First-principles data

Rb2Pb(SeO4)2 (space group R-3m), (10-11) surface, ending in half a plane of Pb over Rb, from the bulk band edges
functional: HSE
CBM depth below vacuum: 1.31 eV

Ba4ZrN4 (-113) surface (space group P-1), N (out of Ba2ZrN2) termination above Ba (out of BaN), N (out of BaN), Ba2ZrN (out of Ba2ZrN2) and BaN, from the bulk band edges
functional: r²SCAN
CBM depth below vacuum: 1.06 eV